Calculated properties

CuCr4GeS8 (F-43m), 600 K
functional: r²SCAN
frequency below which heat is carried in 100 nm grains (50%): 70 cm-1
frequency below which heat is carried in 100 nm grains (90%): 183 cm-1

Ba3Ge2B6O16 (P-1), 600 K
functional: r²SCAN
frequency below which heat is carried in 100 nm grains (50%): 73 cm-1
frequency below which heat is carried in 100 nm grains (90%): 379 cm-1

wurtsalt ZnZrN2, 300 K
functional: r²SCAN
frequency below which heat is carried in 100 nm grains (50%): 134 cm-1
frequency below which heat is carried in 100 nm grains (90%): 287 cm-1

MnCrVS4 (Cm), 600 K
functional: r²SCAN
frequency below which heat is carried in 100 nm grains (50%): 72 cm-1
frequency below which heat is carried in 100 nm grains (90%): 162 cm-1

CaV(BO3)2 (P-1), at 600 K
functional: r²SCAN+U
frequency below which heat is carried in 100 nm grains (50%): 117 cm-1
frequency below which heat is carried in 100 nm grains (90%): 342 cm-1

ZnInF6 (R-3), 300 K
functional: r²SCAN
frequency below which heat is carried in 100 nm grains (50%): 56 cm-1
frequency below which heat is carried in 100 nm grains (90%): 187 cm-1

Ba2CaGa2As4 (C2/m), at 600 K
functional: r²SCAN+rVV10
frequency below which heat is carried in 100 nm grains (50%): 47 cm-1
frequency below which heat is carried in 100 nm grains (90%): 107 cm-1

Ca5GeBr12 (C2/m), at 300 K
functional: r²SCAN+rVV10
frequency below which heat is carried in 100 nm grains (50%): 44 cm-1
frequency below which heat is carried in 100 nm grains (90%): 89 cm-1

ThTe3 (P2_1/m), 600 K
functional: r²SCAN+rVV10
frequency below which heat is carried in 100 nm grains (50%): 31 cm-1
frequency below which heat is carried in 100 nm grains (90%): 85 cm-1

CaNiPd3O8 (R-3m), at 300 K
functional: r²SCAN+U
frequency below which heat is carried in 100 nm grains (50%): 102 cm-1
frequency below which heat is carried in 100 nm grains (90%): 288 cm-1

MnGa2MoO6 (C2/c), 300 K
functional: r²SCAN+U
frequency below which heat is carried in 100 nm grains (50%): 83 cm-1
frequency below which heat is carried in 100 nm grains (90%): 211 cm-1

AlPSeS3 (P1), 600 K
functional: r²SCAN
frequency below which heat is carried in 100 nm grains (50%): 58 cm-1
frequency below which heat is carried in 100 nm grains (90%): 170 cm-1

Mg14CoVO16 (Pmmm), 600 K
functional: r²SCAN+U
frequency below which heat is carried in 100 nm grains (50%): 158 cm-1
frequency below which heat is carried in 100 nm grains (90%): 384 cm-1

Mg2Ta2VO8 (C2/c), at 300 K
functional: r²SCAN+U
frequency below which heat is carried in 100 nm grains (50%): 71 cm-1
frequency below which heat is carried in 100 nm grains (90%): 310 cm-1

FeBO3 (Pnma), 300 K
functional: r²SCAN+U
frequency below which heat is carried in 100 nm grains (50%): 127 cm-1
frequency below which heat is carried in 100 nm grains (90%): 264 cm-1

Sr2Ga2S5 (Pbca), 300 K
functional: r²SCAN
frequency below which heat is carried in 100 nm grains (50%): 37 cm-1
frequency below which heat is carried in 100 nm grains (90%): 97 cm-1